Within r2SCAN+D3(BJ), Cl substituting for S in Ga4TeSe2S [P3m1] (1 in 4) (remark: doubtful) is found to have a substitution energy E_sub of 1.0 eV.

Within TM, Cl substituting for Se (next to 6 Pb) in Pb3Sn2Se2Te3 [R3m] (16.7% Cl) is found to have a calculated HOMO-LUMO gap of 0.000 eV.